Computed values

Within r2SCAN meta-GGA, Sr4GeSeCl2 (P2/m) is found to have an average nearest-neighbor distance at the 6-coordinate Cl site of 3.263 angstrom.